formula & symmetry & system & theory & remark & result \\
\hline
Si-terminated bare CoSi$_2$(111) surface (outermost trilayer Si-Co-Si) & - & surface Co atom (bonded to 7 Si, and to Al of the adsorbate; 0.6 Å below the adsorbate-free surface's top heavy atom; one of 2 alike) beside reacted AlHMe2 (split into CH3Al (on Co and Si), H (on Co and Si) and CH3 (on Si)), adsorbate coverage of 0.91 per nm² & r2SCAN on r2SCAN+rVV10 geometries & other products may be lower & Q$_{Bader}$ of Co (ground state) -1.14 e; Bader charge on core-ionised Co, counting the hole's positive charge -0.83 e; spread of the Co 2p3/2 initial-state shifts across like atoms (highest minus lowest) 0.11 eV \\
TiAlN$_2$ & I4$_1$/amd & Co$_{i}$ diffusion, ordered alloy & r2SCAN & - & Bader charge on Co in the most stable configuration -0.46 e; m_Co, lowest-energy state 0.0 μ_B; ground-state relaxation volume 17.5 Å³; d$_{min}$(Co-N) in the lowest-energy configuration 1.83 Å; d$_{min}$(Co-Al) in the lowest-energy configuration 2.07 Å; d$_{min}$(Co-Ti) in the lowest-energy configuration 2.25 Å \\